{"compound": "low-density amorphous InGaZnO4 (5.53 g/cm³)", "system": "Ga atom (bonded to 4 O; 3.61 Å from the defect) at interstitial H (charge -1; as a hydroxyl; nearest metals Zn at 2.4 Å, Zn at 2.6 Å, In at 2.8 Å, Zn at 3.2 Å and In at 3.3 Å)", "method": "r2SCAN meta-GGA", "remark": "not checked against measurements; a learned potential made the glass; metals trap two of the electrons, and in HSE06 such forms are almost never as stable as charge +1; without the cell's charged background, about 0.2 eV higher per unit of positive charge; with the core hole its sign may differ", "Ga 1s binding energy shift without final-state effects, relative to the Ga average in the defect-free film [eV]": -0.16, "change in the atom's initial-state Ga 1s binding energy on introducing the defect [eV]": 0.06}